{"formula": "amorphous SiO2 with a surface Si-CH3 density of 4.1 nm⁻²", "case": "surface O atom (bonded to 2 Si, and to Al of the adsorbate; 1.5 Å below the adsorbate-free surface's top heavy atom) beside intact adsorbed AlMe3, adsorbate coverage of 0.69 per nm²", "xc": "r2SCAN ΔSCF on r2SCAN+rVV10 geometries", "remark": "its lab check passed, but had no case like this; one small patch, and a learned potential made the glass; at best metastable, as a reacted form is lower", "core-level O 1s binding energy (from the vacuum level of the adsorbate-free surface, calibrated to one measured line) [eV]": 537.84, "core-level O 1s binding-energy shift (relative to the substrate's own line) [eV]": 0.51, "initial-state part of the O 1s shift (relative to the substrate's own line) [eV]": 0.58, "final-state (screening) part of the O 1s shift (relative to the substrate's own line) [eV]": -0.07}
{"formula": "bare TiN(100)", "case": "surface Ti atom (bonded to 5 N, and to N of the adsorbate; 0.1 Å below the adsorbate-free surface's top heavy atom) beside intact adsorbed NMe3, coverage 0.86 per nm²", "xc": "RPBE ΔSCF on r2SCAN+rVV10 geometries", "remark": "its lab check passed, but had no case like this", "core-level Ti 2p3/2 binding-energy shift (relative to the substrate's own line) [eV]": 0.14}
{"formula": "monoclinic zirconium oxide", "case": "Hg substituting for Zr, total magnetic moment 1 μB for q = -1 and 0 μB for q = -2", "xc": "HSE06", "remark": "one charge is never the lowest (negative U); the host also self-traps holes; such energies were too low in their lab check", "vertical emission energy if radiative (hole capture at charge -2) [eV]": 0.53, "vertical photoionization energy (hole release from charge -1) [eV]": 2.32}
{"formula": "amorphous InGaZnO4 quenched at 270 K/ps", "case": "O atom (bonded to 2 Ga and 2 Zn; 3.22 Å from the defect) at an O vacancy holding two H (charge +2; as one H on metal and a hydroxyl; the missing O was bonded to 3 Zn; nearest metals Zn at 1.8 Å, Zn at 2.2 Å, Zn at 2.5 Å, Zn at 3.2 Å and In at 3.7 Å)", "xc": "HSE06 on r2SCAN geometries", "remark": "such values missed their lab check; a learned potential made the glass", "quadrupole coupling C_Q of ¹⁷O [MHz]": 3.85}